CaGa₂Te₄ in #111
functional: M06-SX
calculated smallest direct gap: 1.538 eV

ordered Ba₀.₇₅Sr₀.₂₅O in #65
functional: r2SCAN+D3(BJ)
calculated smallest direct gap: 2.401 eV

Na2YBiTe4 in P2/m
functional: mBJ
calculated smallest direct gap: 1.990 eV

MgSnS₃ in #62
functional: vdW-DF2
remark: doubtful: it relaxed to a cell whose proportions differ from the given one's by over 8%
calculated smallest direct gap: 0.224 eV